Simulation summary

Crystal	Symmetry	System	Functional	Remark	⁵⁷Fe Fermi contact coupling [MHz]	Iron-57 axial hyperfine constant (A∥ − A_iso)/2 [MHz]
monoclinic HfZrO4	Pc	Hf-site Fe, polar orthorhombic phase, Hf and Zr in alternate (001) planes, charge 0, spin 3, about C1 symmetry, nucleus: Fe with 6 O at 2.03 to 2.09 Å, part of the defect and with the most spin	DFT-HSE06	transition-metal guests' couplings missed their lab check; a lower, rearranged state exists; the orbital term is left out, and may be large	-18.2	0.07